Task: estimate the PET-OMAD-S (machine-learned potential) result for SrPt₂SnAs (space group P2₁/m, no. 11).
Answer: V/N 21 Å3/atom

Q: What does r2SCAN give for NiTi (space group P31m, no. 157)?
A: The density of states within about 0.4 eV of the Fermi energy is 0.898 states/eV per atom, the spin polarization ratio near the Fermi energy is 24.70 % and the maximum local spin moment is 0.413 μB.

Task: estimate the PBEsol result for a Be-for-Si substitution in β-cristobalite silicon dioxide (space group I-42d, no. 122) (1-in-16 replacement).
Answer: total spin magnetic moment of the cell 2 μB and maximum local spin moment 0.347 μB

Q: What does SevenNet-0 (machine-learned potential) give for a neutral Sr interstitial in SrIrRhO₆ (space group P312, no. 149) (pure-element reservoirs, 27-atom supercell)?
A: The defect formation enthalpy ΔH_f is -3.4 eV.